First-principles data

We ran DFT-r2SCAN on lutetium arsenate [I41/amd, tetragonal] and found that its calculated band gap is 4.62 eV.
We ran DFT-r2SCAN on CaNiRuB2 [Fdd2] and found that its volume is 13.4 Å³ per atom.